First-principles data

We ran r2SCAN meta-GGA on interstitial B at the WSi2(110)/TaN(0001) coincidence interface (tetragonal WSi2, Ta-terminated WC-type TaN) (most stable interstitial site, one solute atom per 0.71 nm², matched at 4:9 surface cells, rotated by 0.2°, TaN strained by 3.1% and 2.3%) (remark: not checked against measurements; an idealized interface, with no sites tried inside the TaN) and found that its interstitial segregation energy with respect to bulk WSi2 (negative if segregation is exothermic) is -2.45 eV.